First-principles data

PBEsol run on strontium metaphosphate (SrP2O6) [#162] (remark: without LO-TO splitting) finished: highest phonon wavenumber at q = 0 (without LO–TO splitting) = 900 1/cm
LDA run on SrCa2O3 [P-3m1], at 12 GPa (remark: without LO-TO splitting) finished: highest phonon wavenumber at q = 0 (without LO–TO splitting) = 557 1/cm
EAM (force field) run on hcp aluminum [#194], +0.8% uniaxial strain along [0001] (remark: without LO-TO splitting) finished: highest phonon wavenumber at q = 0 (without LO–TO splitting) = 284 1/cm
Stillinger-Weber (force field) run on Cd3HgS2Te2 [#156] (remark: without LO-TO splitting) finished: highest phonon wavenumber at q = 0 (without LO–TO splitting) = 349 1/cm